IrCuAl<sub>6</sub> in P4/mmm, no. 123 by MACE-MPA-0 (machine-learned potential) → single-crystal elastic constant C44 31.32 GPa, ν (Hill average) 0.373, polycrystalline longitudinal sound velocity 5.405 km/s, transverse sound velocity v<sub>t</sub> of the polycrystalline aggregate 2.433 km/s, elastic Debye temperature θ<sub>D</sub> 335.1 K
Pd<sub>2</sub>Cu<sub>3</sub>In<sub>3</sub> in P-62m, no. 189 by PET-OMat-S (machine-learned potential) (remark: doubtful: it relaxed to a cell whose proportions differ from the given one's by over 8%) → single-crystal elastic constant C44 41.15 GPa, ν (Hill average) 0.397, polycrystalline longitudinal sound velocity 3.748 km/s, transverse sound velocity v<sub>t</sub> of the polycrystalline aggregate 1.549 km/s, elastic Debye temperature θ<sub>D</sub> 201.7 K
ordered Rb<sub>0.5</sub>Na<sub>0.5</sub>Br in R-3m, no. 166 by PET-OMat-S (machine-learned potential) → single-crystal elastic constant C44 10.07 GPa, ν (Hill average) 0.283, polycrystalline longitudinal sound velocity 2.775 km/s, transverse sound velocity v<sub>t</sub> of the polycrystalline aggregate 1.527 km/s, elastic Debye temperature θ<sub>D</sub> 155.2 K
Mg<sub>4</sub>CuAg<sub>2</sub> in R-3m, no. 166 by SevenNet-0 (machine-learned potential) → single-crystal elastic constant C44 12.83 GPa, ν (Hill average) 0.365, polycrystalline longitudinal sound velocity 3.847 km/s, transverse sound velocity v<sub>t</sub> of the polycrystalline aggregate 1.772 km/s, elastic Debye temperature θ<sub>D</sub> 221.0 K
Al5P2As3 in I-4m2 by MACE-MPA-0 (machine-learned potential) → single-crystal elastic constant C44 53.23 GPa, ν (Hill average) 0.311, empirical Vickers hardness estimate 5.812 GPa, polycrystalline longitudinal sound velocity 6.676 km/s, transverse sound velocity v<sub>t</sub> of the polycrystalline aggregate 3.499 km/s, elastic Debye temperature θ<sub>D</sub> 414.1 K
BSi<sub>2</sub>Sb in I-42d, no. 122 by PET-OMAD-S (machine-learned potential) → single-crystal elastic constant C44 74.93 GPa, ν (Hill average) 0.246, polycrystalline longitudinal sound velocity 6.283 km/s, transverse sound velocity v<sub>t</sub> of the polycrystalline aggregate 3.647 km/s, elastic Debye temperature θ<sub>D</sub> 458.5 K
ordered Mg<sub>0.25</sub>Hg<sub>0.25</sub>Zn<sub>0.5</sub>Se in P3m1, no. 156 by PET-OMat-S (machine-learned potential) → single-crystal elastic constant C44 16.43 GPa, ν (Hill average) 0.325, polycrystalline longitudinal sound velocity 3.711 km/s, transverse sound velocity v<sub>t</sub> of the polycrystalline aggregate 1.891 km/s, elastic Debye temperature θ<sub>D</sub> 212.4 K
ordered Li<sub>0.5</sub>K<sub>0.5</sub>AlS<sub>2</sub> in I-4, no. 82 by PET-MAD-S 1.6 (machine-learned potential) → single-crystal elastic constant C44 21.32 GPa, ν (Hill average) 0.300, polycrystalline longitudinal sound velocity 5.268 km/s, transverse sound velocity v<sub>t</sub> of the polycrystalline aggregate 2.814 km/s, elastic Debye temperature θ<sub>D</sub> 330.5 K